DFT results

Ga₅Sb₃N₅As₃ [Pm, monoclinic] by DFT-PBEsol → formation energy 0.2 eV/atom